Task: estimate the DFT (r2SCAN) result for HfO<sub>2</sub> in the monoclinic P21/c structure, cation sublattice 12.5% occupied by Ta and 3.12% vacant to compensate the dopant charge (stress-free, Hf<sub>27</sub>Ta<sub>4</sub>O<sub>64</sub> SQS supercell, one configuration) (remark: not checked against measurements).
Answer: energy relative to the polar orthorhombic Pca2_1 phase -67.7 meV per formula unit

Q: What does DFT-LDA give for orthorhombic antipolar Hf<sub>0.5</sub>Zr<sub>0.5</sub>O<sub>2</sub> (space group No. 61, Pbca) containing ytterbium on 12.5% of its cation sites and charge-balancing oxygen vacancies on 3.12% of its O sites (stress-free, Hf<sub>14</sub>Zr<sub>14</sub>Yb<sub>4</sub>O<sub>62</sub> SQS supercell, one configuration) (remark: not checked against measurements)?
A: The energy relative to the polar orthorhombic Pca2_1 phase is -0.3 meV per formula unit.

Task: estimate the DFT (r2SCAN) result for orthorhombic antipolar Hf<sub>0.5</sub>Zr<sub>0.5</sub>O<sub>2</sub> (space group No. 61, Pbca) containing iron on 6.25% of its cation sites and charge-balancing oxygen vacancies on 1.56% of its O sites (stress-free, Hf<sub>15</sub>Zr<sub>15</sub>Fe<sub>2</sub>O<sub>63</sub> SQS supercell, one configuration) (remark: not checked against measurements).
Answer: energy relative to the polar orthorhombic Pca2_1 phase -6.0 meV per formula unit

Task: estimate the DFT (PBEsol) result for P21/c HfO<sub>2</sub> co-doped with 6.25% La and 6.25% Gd on the cation sublattice, charge-compensated by vacancies on 3.12% of O sites (stress-free, Hf<sub>28</sub>La<sub>2</sub>Gd<sub>2</sub>O<sub>62</sub> SQS supercell, one configuration) (remark: not checked against measurements).
Answer: energy relative to the polar orthorhombic Pca2_1 phase -22.2 meV per formula unit

Q: What does DFT (r2SCAN) give for vacancy-compensated antipolar Pbca-Hf<sub>0.5</sub>Zr<sub>0.5</sub>O<sub>2</sub> (6.25 cation% Al, 6.25 cation% Sc, 3.12% of O sites vacant) (stress-free, Hf<sub>14</sub>Zr<sub>14</sub>Al<sub>2</sub>Sc<sub>2</sub>O<sub>62</sub> SQS supercell, one configuration) (remark: not checked against measurements; a more distorted form of the stress-free polar phase is lower)?
A: The energy relative to the polar orthorhombic Pca2_1 phase is -10.7 meV per formula unit.

Q: What does r²SCAN+rVV10 give for Mn-doped tetragonal (P42/nmc) HfO<sub>2</sub> with Mn on 3.12% of cation sites and compensating vacancies on 1.56% of O sites (stress-free, Hf<sub>31</sub>MnO<sub>63</sub> SQS supercell, one configuration) (remark: this method missed its lab check)?
A: The energy relative to the polar orthorhombic Pca2_1 phase is 62.8 meV per formula unit.

Q: What does HSE06 on r²SCAN+rVV10 geometries give for the P21/c monoclinic phase of ZrO<sub>2</sub> with Zn dopants at 6.25% of cation sites and charge-neutralizing O vacancies at 3.12% of sites (stress-free, Zr<sub>30</sub>Zn<sub>2</sub>O<sub>62</sub> SQS supercell, one configuration) (remark: not checked against measurements)?
A: The energy relative to the polar orthorhombic Pca2_1 phase is -63.8 meV per formula unit.

Q: What does HSE06 on r²SCAN+rVV10 geometries give for antipolar o-Hf<sub>0.5</sub>Zr<sub>0.5</sub>O<sub>2</sub> (Pbca) with 3.12% of cation sites occupied by Sc and 3.12% by Ta (stress-free, Hf<sub>15</sub>Zr<sub>15</sub>ScTaO<sub>64</sub> SQS supercell, one configuration) (remark: not checked against measurements)?
A: The energy relative to the polar orthorhombic Pca2_1 phase is -10.3 meV per formula unit.

Q: What does HSE06 on r²SCAN+rVV10 geometries give for the P21/c monoclinic phase of Hf<sub>0.5</sub>Zr<sub>0.5</sub>O<sub>2</sub> with Be dopants at 6.25% of cation sites and charge-neutralizing O vacancies at 3.12% of sites (stress-free, Hf<sub>15</sub>Zr<sub>15</sub>Be<sub>2</sub>O<sub>62</sub> SQS supercell, one configuration) (remark: not checked against measurements)?
A: The energy relative to the polar orthorhombic Pca2_1 phase is -63.6 meV per formula unit.

Task: estimate the DFT (PBEsol) result for m-phase Hf<sub>0.5</sub>Zr<sub>0.5</sub>O<sub>2</sub> (P21/c) containing aluminum at 12.5% and tantalum at 12.5% of all cations (stress-free, Hf<sub>12</sub>Zr<sub>12</sub>Al<sub>4</sub>Ta<sub>4</sub>O<sub>64</sub> SQS supercell, one configuration) (remark: not checked against measurements).
Answer: energy relative to the polar orthorhombic Pca2_1 phase -63.1 meV per formula unit

Q: What does DFT-LDA give for P42/nmc-phase HfO<sub>2</sub> with 50% Zr on the cation sublattice, dopants filling neighbouring cation planes one by one, the planes normal to the b axis of the polar phase (no applied stress or strain, modeled with a Hf<sub>16</sub>Zr<sub>16</sub>O<sub>64</sub> cell) (remark: the same calculation in r2SCAN+rVV10 missed its lab check)?
A: The energy relative to the polar orthorhombic Pca2_1 phase is 39.6 meV per formula unit.

Q: What does DFT-LDA give for tetragonal (P42/nmc) Hf0.5Zr0.5O2 with Er on 6.25% of the cation sites and compensating vacancies on 1.56% of the O sites (stress-free, one quasi-random Hf15Zr15Er2O63 cell) (remark: the same calculation in r2SCAN+rVV10 missed its lab check)?
A: The energy relative to the polar orthorhombic Pca2_1 phase is 2.7 meV per formula unit.

Q: What does DFT (PBEsol) give for tetragonal (P42/nmc) ZrO2 with Mg on 9.38% of the cation sites and compensating vacancies on 4.69% of the O sites (stress-free, one quasi-random Zr29Mg3O61 cell) (remark: the same calculation in r2SCAN+rVV10 missed its lab check; a more distorted form of the stress-free polar phase is lower)?
A: The energy relative to the polar orthorhombic Pca2_1 phase is -41.0 meV per formula unit.

Q: What does HSE06 on r²SCAN+rVV10 geometries give for HfO<sub>2</sub> in the antipolar Pbca phase with Y substituting on 6.25% of cation sites and O-site vacancies on 1.56% (compensating) plus 3.12% (uncompensated) of O sites (stress-free, Hf<sub>30</sub>Y<sub>2</sub>O<sub>61</sub> SQS supercell, one configuration) (remark: not checked against measurements; an electronic state is unsure)?
A: The energy relative to the polar orthorhombic Pca2_1 phase is -0.5 meV per formula unit.

Task: estimate the HSE06 on r²SCAN+rVV10 geometries result for Ba-doped tetragonal (P42/nmc) HfO<sub>2</sub> with Ba on 6.25% of cation sites and compensating vacancies on 3.12% of O sites (stress-free, Hf<sub>30</sub>Ba<sub>2</sub>O<sub>62</sub> SQS supercell, one configuration) (remark: the same calculation in r2SCAN+rVV10 missed its lab check; the tetragonal cell is distorted, and is tetragonal only on average).
Answer: energy relative to the polar orthorhombic Pca2_1 phase -6.7 meV per formula unit

Q: What does r²SCAN+rVV10 give for a Pbcn-phase HfO<sub>2</sub> supercell with 12.5 Y and 6.25 Ge substituents per 100 cation sites and 3.12 charge-compensating vacancies per 100 O sites (stress-free, Hf<sub>26</sub>Y<sub>4</sub>Ge<sub>2</sub>O<sub>62</sub> SQS supercell, one configuration) (remark: not checked against measurements)?
A: The energy relative to the polar orthorhombic Pca2_1 phase is 113.0 meV per formula unit.

Q: What does DFT-LDA give for vacancy-compensated antipolar Pbca-Hf<sub>0.5</sub>Zr<sub>0.5</sub>O<sub>2</sub> (3.12 cation% Al, 3.12 cation% Y, 1.56% of O sites vacant) (stress-free, Hf<sub>15</sub>Zr<sub>15</sub>AlYO<sub>63</sub> SQS supercell, one configuration) (remark: not checked against measurements)?
A: The energy relative to the polar orthorhombic Pca2_1 phase is -17.3 meV per formula unit.

Task: estimate the DFT (PBEsol) result for orthorhombic antipolar HfO<sub>2</sub> (space group No. 61, Pbca) containing aluminum on 6.25% of its cation sites and charge-balancing oxygen vacancies on 1.56% of its O sites (stress-free, Hf<sub>30</sub>Al<sub>2</sub>O<sub>63</sub> SQS supercell, one configuration) (remark: not checked against measurements).
Answer: energy relative to the polar orthorhombic Pca2_1 phase -0.9 meV per formula unit

Task: estimate the r²SCAN+rVV10 result for tetragonal (P42/nmc) HfO<sub>2</sub> co-doped with La on 6.25% and Al on 6.25% of the cation sites, with compensating vacancies on 3.12% of the O sites (stress-free, Hf<sub>28</sub>La<sub>2</sub>Al<sub>2</sub>O<sub>62</sub> SQS supercell, one configuration) (remark: this method missed its lab check; the polar phase is strongly distorted; the tetragonal cell is distorted, and is tetragonal only on average).
Answer: energy relative to the polar orthorhombic Pca2_1 phase -44.9 meV per formula unit

Q: What does r²SCAN+rVV10 give for antipolar orthorhombic Hf<sub>0.5</sub>Zr<sub>0.5</sub>O<sub>2</sub> (space group Pbca) with substitutional silicon at 6.25% of cation sites and charge-uncompensated vacancies at 3.12% of O sites (stress-free, Hf<sub>15</sub>Zr<sub>15</sub>Si<sub>2</sub>O<sub>62</sub> SQS supercell, one configuration) (remark: not checked against measurements; the polar phase is strongly distorted)?
A: The energy relative to the polar orthorhombic Pca2_1 phase is 28.2 meV per formula unit.

Task: estimate the DFT (r2SCAN) result for Ge-substituted ZrO<sub>2</sub> with the tetragonal P42/nmc structure and an Ge cation fraction of 9.38% (stress-free, Zr<sub>29</sub>Ge<sub>3</sub>O<sub>64</sub> SQS supercell, one configuration) (remark: the same calculation in r2SCAN+rVV10 missed its lab check; the polar phase is strongly distorted).
Answer: energy relative to the polar orthorhombic Pca2_1 phase -31.6 meV per formula unit

Q: What does DFT-LDA give for orthorhombic antipolar ZrO<sub>2</sub> (space group No. 61, Pbca) containing erbium on 6.25% of its cation sites and charge-balancing oxygen vacancies on 1.56% of its O sites (stress-free, Zr<sub>30</sub>Er<sub>2</sub>O<sub>63</sub> SQS supercell, one configuration) (remark: not checked against measurements)?
A: The energy relative to the polar orthorhombic Pca2_1 phase is -8.7 meV per formula unit.

Task: estimate the DFT (PBEsol) result for monoclinic (P21/c) ZrO<sub>2</sub> with Ge on 6.25% of the cation sites, the dopants successively filling adjacent cation planes perpendicular to the polar phase's b axis (no applied stress or strain, modeled with a Zr<sub>30</sub>Ge<sub>2</sub>O<sub>64</sub> cell) (remark: not checked against measurements).
Answer: energy relative to the polar orthorhombic Pca2_1 phase -45.4 meV per formula unit

Task: estimate the r²SCAN+rVV10 result for orthorhombic antipolar HfO<sub>2</sub> (space group No. 61, Pbca) containing calcium on 3.12% of its cation sites and charge-balancing oxygen vacancies on 1.56% of its O sites (stress-free, Hf<sub>31</sub>CaO<sub>63</sub> SQS supercell, one configuration) (remark: not checked against measurements).
Answer: energy relative to the polar orthorhombic Pca2_1 phase -17.7 meV per formula unit

Task: estimate the DFT (PBEsol) result for antipolar orthorhombic (Pbca) HfO2 with Gd on 6.25% of the cation sites and Nb on 6.25% of the cation sites (stress-free, one quasi-random Hf28Gd2Nb2O64 cell) (remark: not checked against measurements).
Answer: energy relative to the polar orthorhombic Pca2_1 phase -15.0 meV per formula unit

Q: What does DFT (PBEsol) give for ZrO<sub>2</sub> in the antipolar Pbca phase with Y substituting on 6.25% of cation sites and O-site vacancies on 1.56% (compensating) plus 3.12% (uncompensated) of O sites (stress-free, Zr<sub>30</sub>Y<sub>2</sub>O<sub>61</sub> SQS supercell, one configuration) (remark: not checked against measurements)?
A: The energy relative to the polar orthorhombic Pca2_1 phase is -5.0 meV per formula unit.

Q: What does DFT-LDA give for monoclinic (P21/c) ZrO2 with La on 3.12% of the cation sites, Al on 3.12% of the cation sites and compensating vacancies on 1.56% of the O sites (stress-free, one quasi-random Zr30LaAlO63 cell) (remark: not checked against measurements)?
A: The energy relative to the polar orthorhombic Pca2_1 phase is -22.3 meV per formula unit.

Task: estimate the DFT-LDA result for non-polar orthorhombic (Pbcn) HfO2 with Ti on 3.12% of the cation sites (stress-free, one quasi-random Hf31TiO64 cell) (remark: not checked against measurements).
Answer: energy relative to the polar orthorhombic Pca2_1 phase 112.8 meV per formula unit

Task: estimate the DFT (PBEsol) result for m-phase ZrO<sub>2</sub> (P21/c) containing gallium at 3.12% and niobium at 3.12% of all cations (stress-free, Zr<sub>30</sub>GaNbO<sub>64</sub> SQS supercell, one configuration) (remark: not checked against measurements).
Answer: energy relative to the polar orthorhombic Pca2_1 phase -51.8 meV per formula unit

Q: What does DFT (PBEsol) give for the P21/c monoclinic phase of Hf<sub>0.5</sub>Zr<sub>0.5</sub>O<sub>2</sub> with Ca dopants at 3.12% of cation sites and charge-neutralizing O vacancies at 1.56% of sites (stress-free, Zr<sub>16</sub>Hf<sub>15</sub>CaO<sub>63</sub> SQS supercell, one configuration) (remark: not checked against measurements)?
A: The energy relative to the polar orthorhombic Pca2_1 phase is -49.1 meV per formula unit.

Task: estimate the DFT (r2SCAN) result for tetragonal (P42/nmc) Hf0.5Zr0.5O2 with Nd on 18.8% of the cation sites and compensating vacancies on 4.69% of the O sites (stress-free, one quasi-random Hf13Zr13Nd6O61 cell) (remark: the same calculation in r2SCAN+rVV10 missed its lab check; the polar phase is strongly distorted; the tetragonal cell is distorted, and is tetragonal only on average; nearer to cubic than to tetragonal).
Answer: energy relative to the polar orthorhombic Pca2_1 phase -48.1 meV per formula unit

Task: estimate the DFT-LDA result for orthorhombic antipolar Hf<sub>0.5</sub>Zr<sub>0.5</sub>O<sub>2</sub> (space group No. 61, Pbca) containing lead on 6.25% of its cation sites and charge-balancing oxygen vacancies on 3.12% of its O sites (stress-free, Hf<sub>15</sub>Zr<sub>15</sub>Pb<sub>2</sub>O<sub>62</sub> SQS supercell, one configuration) (remark: not checked against measurements).
Answer: energy relative to the polar orthorhombic Pca2_1 phase -17.0 meV per formula unit